HCl-mediated Si–N bond cleavage in the SiF3-NHSiH3 cluster model of SiN_x in water, 1 M pre-complexed etchant, +3 explicit H2O, associative route / ωB97M-V/SMD//B3LYP-D4 (remark: this method missed its lab check; ωB97M-V's Si-N barriers are far below those from measured etch rates) / gas-phase electronic energy component of the Gibbs free energy of activation at 25 °C: 144.6 kJ mol⁻¹ / continuum solvation contribution to the Gibbs energy of activation at 25 °C: -57.2 kJ mol⁻¹ / ΔZPVE term in ΔG‡ (25 °C): -12.7 kJ mol⁻¹ / ΔH_therm contribution to ΔG‡(25 °C): 5.9 kJ mol⁻¹ / −TΔS‡ at 25 °C: -16.8 kJ mol⁻¹
H2SO4-mediated Si–N bond cleavage in the Si(NH2)2(OH)-NHSiH3 cluster model of SiN_x in water, 1 M pre-complexed etchant, +3 explicit H2O, associative route / ωB97M-V/SMD//B3LYP-D4 (remark: this method missed its lab check; probably overstates the barrier, as another protonated group would leave first; ωB97M-V's Si-N barriers are far below those from measured etch rates) / gas-phase electronic energy component of the Gibbs free energy of activation at 25 °C: 107.7 kJ mol⁻¹ / continuum solvation contribution to the Gibbs energy of activation at 25 °C: -77.9 kJ mol⁻¹ / ΔZPVE term in ΔG‡ (25 °C): 3.8 kJ mol⁻¹ / ΔH_therm contribution to ΔG‡(25 °C): -3.4 kJ mol⁻¹ / −TΔS‡ at 25 °C: 8.0 kJ mol⁻¹